Simulation summary

Compound & Symmetry & Case & Method & Result \\
\hline
Sr2Mn2BiSbH2 & P4mm & - & HSE & highest vibration at Γ, without the longitudinal shift, in HSE06 826 cm⁻¹; strength of the strongest infrared line in HSE06 5823 km/mol per formula unit; strength per volume of all the infrared lines in HSE06 65.01 km/mol per Å³; share of the strongest infrared line in the strength of all, in HSE06 49 % \\
Li2CdGeS4 & I-42m & - & r²SCAN & shear modulus 20 GPa; Young's modulus 52 GPa \\
Bi$_3$S$_4$Br & C2/m, monoclinic & - & r²SCAN & net magnetic moment 0.00 μB per atom \\
KBaPb$_2$Hf$_2$TiTaS$_{12}$ & Pm, monoclinic & gap: G0W0, wavelength: 248, period: 100, width: 30, height: 150 & Meep, on r²SCAN with the gap of G0W0@r²SCAN & wire-grid extinction ratio at 248 nm 50.5 dB; wire-grid transmittance at 248 nm 41 % \\
LiPdTe$_2$ & R$\bar{3}$m, rhombohedral & - & r²SCAN & width of the hyperbolic range of photon energy 0.00 eV; chroma C* 5; lightness L* 78; redness a* -2; yellowness b* 5; least plasma energy over polarisations 3.65 eV \\
BaGa12O19 & P63mc & - & r²SCAN & volume 10.5 Å³ per atom \\
CsI2Cl5 & P21 & - & r²SCAN+rVV10 & formation energy -0.86 eV per atom \\
ordered Cd$_{0.75}$Zn$_{0.25}$S & I$\bar{4}$2m, tetragonal & (1 0 2) surface plane & r²SCAN & ionization potential 6.27 eV \\